Calculated properties

crystal	symmetry	case	theory	remark	electron effective mass [m_e]
In2PAs	P-4m2	at 4 GPa	PBE	doubtful: the gap is so narrow that the bands may be inverted	0.02
ZrHf2S6	P-3m1	-	rev-vdW-DF2	-	0.62
ScIn2GaO6	R3	-	r2SCAN	-	0.30
RbAlSiO4	P6_3	constrained to the KAlSiO4 lattice	PBEsol	-	0.46
Ga4P3As	Cm	-	SCAN	-	0.11
Sr2H3I	P-3m1	[1-100] axis strained uniaxially by -2%	LDA	doubtful	0.60
La4Y2O9	C2/m	-	r2SCAN	-	1.27
PbBi2Se4	-	2D form, +3% in-plane uniaxial strain perpendicular to the shortest lattice vector	PBEsol	-	0.11